Calculated properties

CrTiV₂O₁₀ in P-4m2, no. 115
functional: r2SCAN+rVV10 shifted to the HSE06 gap
refractive index at 589 nm (across c): 2.57
refractive index at 589 nm (along c): 2.31

YMoO₃ in Pnma, no. 62
functional: r2SCAN+U shifted to the HSE06 gap
refractive index at 589 nm (along a): 2.40
refractive index at 589 nm (along b): 2.29
refractive index at 589 nm (along c): 2.37

Ba₃MnNb₂O₉ in P-3m1, no. 164
functional: r2SCAN+U shifted to the HSE06 gap
refractive index at 589 nm (across c): 2.20
refractive index at 589 nm (along c): 2.18

C7H3NO4Zn in Pna21
functional: r2SCAN+rVV10 shifted to the HSE06 gap
refractive index at 589 nm (along a): 1.64
refractive index at 589 nm (along b): 1.82
refractive index at 589 nm (along c): 1.87

ordered MgTe₀.₅Se₀.₅ in R3m, no. 160
functional: r2SCAN+rVV10 shifted to the HSE06 gap
refractive index at 589 nm (across c): 2.31
refractive index at 589 nm (along c): 2.32

rhombohedral CsGeCl₃ in R3m, no. 160
functional: r2SCAN+rVV10 shifted to the HSE06 gap
refractive index at 589 nm (across c): 2.18
refractive index at 589 nm (along c): 2.13

Li₄PbPtO₆ in C2, no. 5
functional: r2SCAN shifted to the HSE06 gap
refractive index at 589 nm (perpendicular to the ab plane): 2.14
refractive index at 589 nm (along a): 2.32
refractive index at 589 nm (along b): 2.34

Na₂InNpCl₈ in P-1, no. 2
functional: r2SCAN+rVV10 shifted to the HSE06 gap
refractive index at 589 nm (at 32° from a): 1.73
refractive index at 589 nm (at 40° from b): 1.79
refractive index at 589 nm (at 21° from c): 1.84

Ba₂La₂ZnW₂O₁₂ in R-3, no. 148
functional: r2SCAN shifted to the HSE06 gap
refractive index at 589 nm (across c): 2.21
refractive index at 589 nm (along c): 2.12

Ac2NiNpO8 in P-1
functional: r2SCAN+U shifted to the HSE06 gap
refractive index at 589 nm (at 36° from a): 2.13
refractive index at 589 nm (at 30° from c): 2.42
refractive index at 589 nm (at 50° from b): 2.47

YbCl₂ in Pbca, no. 61
functional: r2SCAN shifted to the HSE06 gap + SOC
refractive index at 589 nm (along a): 1.92
refractive index at 589 nm (along b): 1.93
refractive index at 589 nm (along c): 1.93

Cu3Co9O16 in C222
functional: r2SCAN+U shifted to the HSE06 gap
refractive index at 589 nm (along a): 2.65
refractive index at 589 nm (along b): 2.68
refractive index at 589 nm (along c): 2.68

GeSb4S7 in P-3m1
functional: r2SCAN+rVV10 shifted to the HSE06 gap
refractive index at 589 nm (across c): 6.46
refractive index at 589 nm (along c): 4.61

Nd₃VO₄Se₃ in Pm, no. 6
functional: r2SCAN shifted to the HSE06 gap
refractive index at 589 nm (at 53° from a): 2.35
refractive index at 589 nm (at 37° from c): 2.46
refractive index at 589 nm (along b): 3.16

polar orthorhombic ZrO₂
functional: r2SCAN shifted to the HSE06 gap
refractive index at 589 nm (along a): 2.16
refractive index at 589 nm (along b): 2.23
refractive index at 589 nm (along c): 2.17
experiment: ZrO2 (phase not stated): refractive index = 2.2 (average index), refractive index = 2.16 (at 589.3 nm, average over directions)

CdHf₂TeO₈ in Cmmm, no. 65
functional: r2SCAN shifted to the HSE06 gap
refractive index at 589 nm (along a): 1.99
refractive index at 589 nm (along b): 1.97
refractive index at 589 nm (along c): 2.06